DFT results

With DFT (r2SCAN), we obtain for YAgSnSe3 (Cmcm) a ΔE<sub>f</sub> of -1.02 eV/atom.
Calculations on monoclinic Bi1 La4 S1 Te2 (P2/m) with r²SCAN+rVV10 yield a ΔE<sub>f</sub> of -1.83 eV/atom.
With r²SCAN+rVV10, we obtain for Y3TeI7 (P3m1) a ΔE<sub>f</sub> of -1.61 eV/atom.
With r²SCAN+U+rVV10, we obtain for trigonal Cl6 Rb1 V1 Y1 (P-31c) a ΔE<sub>f</sub> of -2.21 eV/atom.
Calculations on Sr5Sb3O (I4/mcm) with r²SCAN+rVV10 yield a ΔE<sub>f</sub> of -1.67 eV/atom.
Calculations on hexagonal Cu4 Ge2 Y3 (P-62m) with DFT (r2SCAN) yield a ΔE<sub>f</sub> of -0.54 eV/atom.
Calculations on Hf2NiIr3Si4 (P-4m2) with DFT (r2SCAN) yield a ΔE<sub>f</sub> of -0.87 eV/atom.
With DFT (r2SCAN), we obtain for rhombohedral Be2 F8 K1 Zn1 (R-3) a ΔE<sub>f</sub> of -2.89 eV/atom.
With r²SCAN+rVV10, we obtain for orthorhombic Bi1 In1 Te1 (Pnma) a ΔE<sub>f</sub> of -0.30 eV/atom.
With DFT (r2SCAN), we obtain for monoclinic B1 Pd4 (C2/c) a ΔE<sub>f</sub> of -0.25 eV/atom.
With DFT (r2SCAN), we obtain for γ-lithium orthophosphate a ΔE<sub>f</sub> of -2.58 eV/atom. Experimentally, Li3PO4 (phase not stated) has a formation enthalpy of -2095.8 kJ/mol (298.15 K).
With DFT (r2SCAN), we obtain for RhPdPt2 (P4/mmm) a ΔE<sub>f</sub> of 0.00 eV/atom.
With DFT (r2SCAN), we obtain for tetragonal Ag2 Sb1 Sc1 (P4/mmm) a ΔE<sub>f</sub> of -0.40 eV/atom.
With r²SCAN+rVV10, we obtain for monoclinic Cr1 Rb2 S4 V1 (C2/c) a ΔE<sub>f</sub> of -1.21 eV/atom.
Calculations on Cs3Ru2Cl9 (P63/mmc) with r²SCAN+rVV10 yield a ΔE<sub>f</sub> of -1.57 eV/atom.
Calculations on trigonal Ba8 O24 Ta7 (P3m1) with DFT (r2SCAN) yield a ΔE<sub>f</sub> of -3.22 eV/atom.
With r²SCAN+U, we obtain for trigonal Ir1 Ni1 O6 Sr1 (P312) a ΔE<sub>f</sub> of -1.40 eV/atom.
With DFT (r2SCAN), we obtain for tetragonal Nb1 Pt2 Zn1 (P4/mmm) a ΔE<sub>f</sub> of -0.71 eV/atom.
Calculations on monoclinic Br2 Cl4 In2 Zr1 (C2/m) with r²SCAN+rVV10 yield a ΔE<sub>f</sub> of -1.54 eV/atom.
With DFT (r2SCAN), we obtain for orthorhombic Al4 Ba1 O7 (Pnma) a ΔE<sub>f</sub> of -3.31 eV/atom.
With DFT (r2SCAN), we obtain for tetragonal As3 Ca2 Pd4 Sb1 (P-4m2) a ΔE<sub>f</sub> of -0.75 eV/atom.
Calculations on rhombohedral Mg<sub>3</sub>(BO<sub>3</sub>)<sub>2</sub> (trimagnesium diborate) (R-3c) with DFT (r2SCAN) yield a ΔE<sub>f</sub> of -2.71 eV/atom.
Calculations on tetragonal Sb3 Zn1 Zr2 (P-4m2) with DFT (r2SCAN) yield a ΔE<sub>f</sub> of -0.60 eV/atom.
Calculations on triclinic Al27 Fe2 Ni4 (P1) with DFT (r2SCAN) yield a ΔE<sub>f</sub> of -0.26 eV/atom.
With r²SCAN+rVV10, we obtain for K3ThCl7 (Cm) a ΔE<sub>f</sub> of -2.44 eV/atom.
With DFT (r2SCAN), we obtain for cubic Cs8 Ga5 H15 (Fd-3) a ΔE<sub>f</sub> of -0.30 eV/atom.
With r²SCAN+rVV10, we obtain for monoclinic Ba3 Cl2 O2 (C2/m) a ΔE<sub>f</sub> of -2.89 eV/atom.
Calculations on SrCaNi4Sn2 (P-6m2) with DFT (r2SCAN) yield a ΔE<sub>f</sub> of -0.33 eV/atom.
With DFT (r2SCAN), we obtain for cubic Bi1 Ca6 O8 (Fm-3m) a ΔE<sub>f</sub> of -2.77 eV/atom.
With DFT (r2SCAN), we obtain for monoclinic Cu2 Pd1 Y8 (C2/m) a ΔE<sub>f</sub> of -0.21 eV/atom.
Calculations on rhombohedral Mg3 Sr1 (R-3m) with DFT (r2SCAN) yield a ΔE<sub>f</sub> of -0.08 eV/atom.
With DFT (r2SCAN), we obtain for tetragonal Ti1 V3 (P4/nmm) a ΔE<sub>f</sub> of 0.01 eV/atom.